Calculated properties

formula & system & method & remark & result \\
\hline
diamond (C) & magnesium-oxygen pair (Mg$_{C}$–O$_{C}$), charge +2, spin 1, about C3v symmetry, nucleus: C with 3 C at 1.48 to 1.49 Å and 1 Mg at 1.87 Å, with the most spin, mean of 3 alike & r2SCAN on HSE06 geometries & in a test radical the isotropic part was over 25% off the all-electron value & isotropic ¹³C hyperfine coupling constant 36.2 MHz; b(¹³C) (where A∥ = a + 2b) 24.0 MHz \\
4H-SiC & beryllium dopant on a carbon site, 4H polytype, charge +1, spin 3/2, on the quasi-cubic site of C, about C3v symmetry, nucleus: C with 4 Si at 1.85 to 1.90 Å, 3.09 Å from the atom with the most spin, mean of 3 alike & DD-PBE0 on HSE06 geometries & this charge is never the stable one & isotropic ¹³C hyperfine coupling constant 6.67 MHz; b(¹³C) (where A∥ = a + 2b) 2.24 MHz; local spin population from Voronoi analysis 0.064 electrons \\